Formula  Space group  Theory  Formation energy [eV/atom]
InZr3  #194  TPSS  -0.3
Be4S3O  P-43m  DFT (LDA)  -1.5